{"formula": "T′-CuNd2O4", "xc": "r2SCAN", "ΔHf [eV per atom]": -2.83}